First-principles data

1. Nb2AsP (Cc, #9), neutral interstitial Li atom, 32-atom cell, from the pure elements: PBEsol formation energy 0.88 eV
2. In3GaAs4 (P-43m, #215), neutral As vacancy defect, 32-atom cell, from the pure elements: PBE formation energy 2.39 eV
3. In3GaSe4 (P3m1, #156), neutral interstitial F atom, 32-atom cell, from the pure elements: PBE+D3(BJ) formation energy -2.54 eV
4. HfZr2TiSi4 (Pm, #6), neutral antisite Ti on the Zr sublattice (site 2 of 2), 32-atom cell, from the pure elements: r2SCAN formation energy 0.42 eV